{"compound": "hexagonal TaNbN2", "space_group": "P-6, No. 174", "system": "+2.25% shear strain between [11-20] and [1-100]", "method": "DFT-PBEsol", "density of electronic states g(E) within roughly 0.4 eV on either side of the Fermi level [states/eV per atom]": 0.129, "energy relative to the unstrained structure [meV per atom]": 2.800, "σ_shear [GPa]": 3.535}
{"compound": "orthorhombic AlSb", "space_group": "Immm, No. 71", "method": "DFT-PBEsol", "density of electronic states g(E) within roughly 0.4 eV on either side of the Fermi level [states/eV per atom]": 0.339, "energy relative to zinc blende [meV per atom]": 149.2}
{"compound": "MgMn4S6", "space_group": "R-3", "method": "DFT (r2SCAN)", "density of electronic states g(E) within roughly 0.4 eV on either side of the Fermi level [states/eV per atom]": 0.490, "spin polarization around the Fermi energy [%]": -35.71, "max. atomic spin moment ms [μ_B]": 4.279}
{"compound": "trigonal MoSn4S10", "space_group": "P-3m1, No. 164", "system": "at 6 GPa", "method": "r2SCAN+rVV10", "remark": "doubtful: the average over energy may be far from the value at the Fermi level itself, and can even change the other way", "density of electronic states g(E) within roughly 0.4 eV on either side of the Fermi level [states/eV per atom]": 0.168}
{"compound": "cubic NiCo2S4", "space_group": "Fd-3m, No. 227", "method": "DFT (r2SCAN)", "density of electronic states g(E) within roughly 0.4 eV on either side of the Fermi level [states/eV per atom]": 0.489}
{"compound": "SrMg2 Laves phase", "method": "r2SCAN+D3(BJ)", "density of electronic states g(E) within roughly 0.4 eV on either side of the Fermi level [states/eV per atom]": 0.671}
{"compound": "tetragonal Y3Al2", "space_group": "P42/mnm, No. 136", "method": "DFT-PBE", "density of electronic states g(E) within roughly 0.4 eV on either side of the Fermi level [states/eV per atom]": 1.191}
{"compound": "hexagonal Zr3Mo2Si3", "space_group": "P63/mcm, No. 193", "system": "on the lattice of Zr3Ti2Si3", "method": "DFT-PBEsol", "density of electronic states g(E) within roughly 0.4 eV on either side of the Fermi level [states/eV per atom]": 0.584}
{"compound": "monoclinic Ru2CoNiSi8", "space_group": "P2/m, No. 10", "system": "at 1.5 GPa", "method": "r2SCAN+rVV10", "density of electronic states g(E) within roughly 0.4 eV on either side of the Fermi level [states/eV per atom]": 0.359}
{"compound": "tetragonal LuBa2Cu3O6", "space_group": "P4/mmm, No. 123", "system": "+2.4% uniaxial strain along [001]", "method": "DFT-PBE", "remark": "doubtful", "density of electronic states g(E) within roughly 0.4 eV on either side of the Fermi level [states/eV per atom]": 0.262}
{"compound": "orthorhombic TaWMo4P6", "space_group": "Pmm2, No. 25", "system": "-0.8% biaxial strain in the (010) plane", "method": "DFT-PBEsol", "density of electronic states g(E) within roughly 0.4 eV on either side of the Fermi level [states/eV per atom]": 0.392, "energy relative to the unstrained structure [meV per atom]": 2.265, "average in-plane stress (tensile positive) [GPa]": -3.137}
{"compound": "Mo3ReS5Se3", "space_group": "Pm", "system": "+2% uniaxial strain along [010]", "method": "DFT-PBE", "remark": "doubtful", "density of electronic states g(E) within roughly 0.4 eV on either side of the Fermi level [states/eV per atom]": 0.279}
{"compound": "tetragonal MnNi3", "space_group": "P4/mmm, No. 123", "system": "+1.6% uniaxial strain along [001], other dimensions held", "method": "DFT-PBE", "remark": "doubtful", "density of electronic states g(E) within roughly 0.4 eV on either side of the Fermi level [states/eV per atom]": 1.393}
{"compound": "trigonal Sn2Si4C5Ge", "space_group": "P3m1, No. 156", "method": "DFT-PBE", "density of electronic states g(E) within roughly 0.4 eV on either side of the Fermi level [states/eV per atom]": 0.117}
{"compound": "monoclinic ZrSiGe2", "space_group": "Cm, No. 8", "method": "DFT-PBEsol", "density of electronic states g(E) within roughly 0.4 eV on either side of the Fermi level [states/eV per atom]": 0.453}
{"compound": "tetragonal In6BP5As2", "space_group": "I4mm, No. 107", "method": "DFT-PBEsol", "density of electronic states g(E) within roughly 0.4 eV on either side of the Fermi level [states/eV per atom]": 0.355}
{"compound": "one-dimensional long-period superstructure PdCu3", "space_group": "P4/mmm, No. 123", "system": "+5.4% shear strain between [001] and [100]", "method": "DFT (r2SCAN)", "density of electronic states g(E) within roughly 0.4 eV on either side of the Fermi level [states/eV per atom]": 0.276}
{"compound": "cubic CsRu2O6", "space_group": "Fd-3m, No. 227", "method": "DFT-PBEsol", "density of electronic states g(E) within roughly 0.4 eV on either side of the Fermi level [states/eV per atom]": 0.734}
{"compound": "trigonal HfWS2Se2", "space_group": "P3m1, No. 156", "system": "at 1 GPa", "method": "vdW-DF-cx", "density of electronic states g(E) within roughly 0.4 eV on either side of the Fermi level [states/eV per atom]": 0.187}
{"compound": "monoclinic Pt3Pd4NiSi8", "space_group": "Pm, No. 6", "system": "-1.5% uniaxial strain along [100]", "method": "WC", "density of electronic states g(E) within roughly 0.4 eV on either side of the Fermi level [states/eV per atom]": 0.257}
{"compound": "ScVZn2", "space_group": "P4/mmm", "system": "spins ferromagnetic", "method": "DFT (LDA)", "remark": "doubtful: it relaxed to a cell whose proportions differ from the given one's by over 8%", "density of electronic states g(E) within roughly 0.4 eV on either side of the Fermi level [states/eV per atom]": 0.925, "max. atomic spin moment ms [μ_B]": 0.000}
{"compound": "hexagonal MoAl5", "space_group": "P6322, No. 182", "method": "DFT (r2SCAN)", "density of electronic states g(E) within roughly 0.4 eV on either side of the Fermi level [states/eV per atom]": 0.175}
{"compound": "hexagonal Ta5VN6", "space_group": "P-6, No. 174", "system": "-0.5% uniaxial strain along [1-100]", "method": "rev-vdW-DF2", "density of electronic states g(E) within roughly 0.4 eV on either side of the Fermi level [states/eV per atom]": 0.176}
{"compound": "LiZn2O3", "space_group": "C2/c", "method": "DFT-PBE", "remark": "doubtful", "density of electronic states g(E) within roughly 0.4 eV on either side of the Fermi level [states/eV per atom]": 0.585}
{"compound": "cubic NiFeCr4S8", "space_group": "F-43m, No. 216", "method": "DFT-PBEsol", "remark": "not the ground state", "density of electronic states g(E) within roughly 0.4 eV on either side of the Fermi level [states/eV per atom]": 0.602, "spin polarization around the Fermi energy [%]": 1.61, "max. atomic spin moment ms [μ_B]": 2.578}
{"compound": "orthorhombic Mn2PtPd", "space_group": "Pmmm, No. 47", "system": "+3.6% uniaxial strain along [100]", "method": "DFT (LDA)", "remark": "doubtful: the run may have ended in a false, metastable or unconverged electronic or spin state", "density of electronic states g(E) within roughly 0.4 eV on either side of the Fermi level [states/eV per atom]": 0.622}
{"compound": "trigonal PtP2", "space_group": "P-3m1, No. 164", "method": "optB86b-vdW", "density of electronic states g(E) within roughly 0.4 eV on either side of the Fermi level [states/eV per atom]": 0.379}
{"compound": "tetragonal LiAgSe", "space_group": "P4/nmm, No. 129", "system": "on the lattice of LiAgS", "method": "DFT-PBEsol", "remark": "doubtful", "density of electronic states g(E) within roughly 0.4 eV on either side of the Fermi level [states/eV per atom]": 0.074}
{"compound": "rhombohedral SrSiSb", "space_group": "R3, No. 146", "system": "at 1.5 GPa", "method": "DFT (r2SCAN)", "density of electronic states g(E) within roughly 0.4 eV on either side of the Fermi level [states/eV per atom]": 0.410}
{"compound": "orthorhombic Si7C9", "space_group": "Pmm2, No. 25", "system": "at 1 GPa", "method": "DFT (LDA)", "density of electronic states g(E) within roughly 0.4 eV on either side of the Fermi level [states/eV per atom]": 0.063}
{"compound": "In", "space_group": "R-3m", "method": "DFT-PBEsol", "remark": "doubtful", "density of electronic states g(E) within roughly 0.4 eV on either side of the Fermi level [states/eV per atom]": 0.421}
{"compound": "rhombohedral Y3Pd4", "space_group": "R-3, No. 148", "system": "at 1 GPa", "method": "DFT (r2SCAN)", "density of electronic states g(E) within roughly 0.4 eV on either side of the Fermi level [states/eV per atom]": 0.481}